First-principles data

When the (100) surface of AcHO2 [P21] (17.0 Å film) is calculated with HSE06 hybrid DFT, the surface formation energy is 0.47 J/m². We ran DFT-LDA on orthorhombic TaRbCs2S2Se2 [#42] and found that its volume is 34.0 Å^3/atom. We ran r2SCAN meta-GGA on Zr-site Lu (LuZr) (next to 4 Hf, 4 Zn and 4 Zr) in tetragonal Zn3Zr4Hf [#123] (substituted fraction x = 1/16) (remark: doubtful: it relaxed to a cell whose proportions differ from the given one's by over 8%) and found that its near-Fermi-level density of states (DOS, window half-width ≈ 0.4 eV) is 0.756 states/eV per atom. When the (100) surface of Cs2OsO2Cl4 [I4/mmm] (10.8 Å film) is calculated with r2SCAN meta-GGA, the valence band maximum below the vacuum level is 6.04 eV.